formula; space group; case; method; remark; result
Ta2MoO8; Cmm2; at 5 GPa; r2SCAN meta-GGA; -; "longest distance from Mo to its first shell of neighbours 1.894 Å; change in volume -2.275 %"
LaLuCl2Br4; C2; -; optB88-vdW; -; volume 34.0 Å³ per atom
NpAlGa; P3m1; -; HISS; doubtful: it includes the strain energy of another functional's geometry; energy relative to the P6/mmm order with 20% unlike pairs -15.63 meV/atom
CaLaAuZn; F-43m; -; PET-OMAD-S (machine-learned potential); -; lowest optical phonon at the zone centre (negative if imaginary) 65.67 cm⁻¹
ordered MoSe0.25Te1.75; P3m1; -1.2% (0001) biaxial strain; r²SCAN+rVV10; -; volume 24.6 Å³ per atom
rutile tin(IV) oxide; -; +2.25% shear deformation between [110] and [001]; rigid-ion Morse (force field); -; "energy relative to the unstrained cell 2.372 meV/atom; shear stress 2.822 GPa"
Se2Br; C2/m; -; DFT-LDA; -; energy of formation -0.23 eV per atom
Zr8Rh2FeNi; P4212; -2.25% (001) biaxial strain; SG4; -; calculated band gap 0.00 eV
Li2PtIn; F-43m; -; DFT (PBEsol); -; calculated band gap 0.00 eV
ordered In0.6Ga0.4As; C2; +1.2% (100) biaxial strain; DFT (PBEsol); -; "energy relative to the unstrained cell 1.933 meV/atom; mean in-plane stress, positive in tension 1.097 GPa"
In2Te2S3; C2/m; -; PBEsol+D3; doubtful: it relaxed to a cell whose proportions differ from the given one's by over 8%; volume 26.3 Å³ per atom
In3B2As5; Imm2; -1.5% (100) biaxial strain; DFT-LDA; doubtful: the gap is so narrow that the bands may be crossed or inverted; calculated smallest direct gap 0.147 eV
MgAt2; I-42d; -; HSE06 hybrid DFT; -; calculated band gap 3.55 eV
BeZnSeTe; R3m; -; DFT (PBEsol); -; mean electron mass 0.14 electron masses
Gd3AlO; P-4m2; at 1.5 GPa; HSE06 hybrid DFT; -; "density of states within about 0.4 eV of the Fermi level 0.427 states/eV per atom; largest spin moment on one atom 7.106 μB"
Cu2ZnGeSTe3; Amm2; -; r2SCAN meta-GGA; -; energy of formation -0.26 eV per atom
Ir7Sn; Fm-3m; -; SCAN; doubtful; density of states within about 0.2 eV of the Fermi level 0.688 states/eV per atom
NaP3O8; C2/m; -2% uniaxial strain along [001]; HSE06 hybrid DFT; -; "lattice constant a 7.575 Å; lattice constant b 4.843 Å; lattice constant c 7.334 Å; density 3.011 g/cm³; mean distance to the nearest neighbour 1.601 Å; shortest distance from P to its first shell of neighbours 1.461 Å"
Ga4P3Bi; I-42m; -; SOGGA11; -; energy of formation -0.19 eV per atom
NiAs-type chromous sulfide; -; in the unit cell of NbS; DFT (PBEsol); -; "mean distance to the nearest neighbour 2.499 Å; mean distance from the Cr site to its 6 nearest neighbours 2.499 Å"
Al2GeS; I-42d; -; DFT (PBEsol); -; "transverse speed of sound in a polycrystal 3.277 km/s; elastic Debye temperature 388.9 K"
ordered Sn0.5Ge0.5O2; I-4; -; r2SCAN meta-GGA; -; median energy of the optical transitions 9.568 eV
KNaSr2Cl6; R3; +2.25% uniaxial strain along [11-20]; DFT (PBEsol); -; mean electron mass 0.43 electron masses
C4H10N2S4; P21/c; -; DFT-LDA; -; mean electron mass 1.42 electron masses